Simulation summary

Formula, Space group, Functional, Formation enthalpy [eV/atom]
monoclinic Hf₂Ta₃Nb₃C₈ (hafnium tantalum niobium carbide), C2/m, r²SCAN, -0.84